Simulation summary

Q: What does PET-MAD-S 1.6 (machine-learned potential) give for Nb₂CoIr (Pmn2₁, orthorhombic) (under biaxial strain of -1.5% in the (010) plane) (remark: doubtful: it relaxed to a cell whose proportions differ from the given one's by over 8%)?
A: The E_strained − E_unstrained is 1.833 meV atom⁻¹ and the average of the two in-plane principal stresses (tension taken as positive) is -1.320 GPa.

Q: What does rSCAN give for Mg₄HgPbSe₄Te₂ (Cm, monoclinic)?
A: The calculated band gap is 1.35 eV.

Task: estimate the DFT-PBEsol result for Ti₅ZnGe₂ (I4/mmm, tetragonal).
Answer: E_f -0.32 eV per atom

Task: estimate the mBEEF result for Sc₃CoGa (P6₃/mmc, hexagonal) (remark: doubtful: it includes the strain energy of another functional's geometry).
Answer: E_f -0.31 eV per atom

Task: estimate the r2SCAN+SOC result for AgInAl₅ (P4/mmm, tetragonal) (remark: doubtful: it includes the strain energy of another functional's geometry).
Answer: E_f 0.13 eV per atom

Q: What does rVV10 give for GaB₅N₄P₂ (P6̄m2, hexagonal)?
A: The E_f is 0.11 eV per atom.

Q: What does DFT-HSE06 give for NaBa4Ta3O12 (Im-3m) (+3% shear strain between [110] and [001]) (remark: doubtful: the result may have an error that comes from the set-up or the analysis)?
A: The hole eff. mass (directional harmonic avg.) is 0.984 m_e.

Q: What does DFT (LDA) give for Heusler-type Mn₃Si (under biaxial strain of -0.5% in the (001) plane)?
A: The electronic density of states near the Fermi level (within about 0.2 eV) is 1.242 states/eV per atom, the average electron speed at the Fermi level is 1.693 10⁵ m/s, the spin polarization ratio near the Fermi energy is 50.14 % and the max. atomic spin moment ms is 1.731 μB.
In experiments on unstrained Mn3Si (Heusler type, Fm-3m), the ordered moment is 0.2 μB (for Mn, Mn II site, approximate).

Task: estimate the PET-MAD-S 1.6 (machine-learned potential) result for Pb₂CdSnTe₄ (Imm2, orthorhombic).
Answer: Γ-point frequency of the computational cell's topmost phonon branch 120.2 cm-1 and configurational energy relative to the ordered P4mm structure containing 29% unlike pairs -2.182 meV atom⁻¹

Task: estimate the rev-vdW-DF2 result for PdSiSe₃ (C2/m, monoclinic) (uniaxial strain ∥ [100]: +2%, transverse dimensions constant).
Answer: calculated band gap 0.85 eV

Task: estimate the DFT-r2SCAN result for TiZrN₂ (P6̄m2, hexagonal).
Answer: volume per atom 10.8 A^3/atom

Task: estimate the DFT-PBEsol result for CdSnZn2Te4 (I-4) (+1.5% biaxial strain in the (001) plane).
Answer: volume per atom 33.3 A^3/atom

Task: estimate the DFT-PBEsol result for Cd₅Mg₃S₇Te (Cm, monoclinic).
Answer: average electron effective mass 0.17 m_e

Q: What does MACE-MPA-0 (machine-learned potential) give for Heusler TiRu₂Al?
A: The volume per atom is 14.3 A^3/atom.

Q: What does EV93 give for InGa₃Al₂As₂Sb₄ (P1, triclinic) (under uniaxial strain of -1% in the [010] direction)?
A: The calculated band gap is 0.72 eV.

Task: estimate the Stillinger-Weber (force field) result for Hg₆S₄SeTe (P3m1, trigonal) (uniaxial strain ∥ [112̄0]: -3%, transverse dimensions constant).
Answer: E_strained − E_unstrained 6.820 meV atom⁻¹ and longitudinal stress in uniaxial tension (+) or compression (−) -2.780 GPa